Simulation summary

We ran DFT-PBEsol on RbMgAuSe2 [P2/c] (remark: doubtful: it relaxed to a cell whose proportions differ from the given one's by over 8%) and found that its directionally averaged hole effective mass (harmonic mean) is 0.544 m_0, its G_VRH is 7.38 GPa, its aggregate Young's modulus Y (VRH) is 19.92 GPa, its ν (Hill average) is 0.350 and its longitudinal acoustic velocity (polycrystalline average) is 2.383 km/s. We ran SOGGA11 on AgCuSc2S4 [I-42m] and found that its directionally averaged hole effective mass (harmonic mean) is 1.327 m_0. When Ba2FeSbO6 [Fm-3m] is calculated with DFT-PBEsol (remark: not the ground state; doubtful), the directionally averaged hole effective mass (harmonic mean) is 0.669 m_0. We ran DFT-r2SCAN on Cd4Hg2Se4TeS [Cm] (remark: doubtful: the gap is so narrow that the bands may be inverted) and found that its directionally averaged hole effective mass (harmonic mean) is 0.121 m_0. When CaSnTe2 [R-3m] is calculated with DFT (LDA), the directionally averaged hole effective mass (harmonic mean) is 0.169 m_0. When BaSrAuO2I [C2/m] is calculated with TASK, the directionally averaged hole effective mass (harmonic mean) is 4.892 m_0. When CaHe2TiF6 [Fm-3m] is calculated with DFT-PBEsol (remark: doubtful), the directionally averaged hole effective mass (harmonic mean) is 4.551 m_0. When ZnAlAsSe [R3m] is calculated with PBEsol+D3, the directionally averaged hole effective mass (harmonic mean) is 0.246 m_0.